When the band of the rock of CH3 bonded to Si (mixed with the torsion of OH bonded to Si; the 2nd highest in wavenumber of 3 such; one mode per cell) at the reacting site after the step O-H* + SiMe3(OMe) → O-SiMe2(OMe)* + CH4 on amorphous SiO2 with 4.1 OH per nm² (1.5 nm² cell) is calculated with r²SCAN+rVV10 (remark: one small patch, and a learned potential made the glass; the product may have lower forms), the participation of the named motion in the band is 51 %.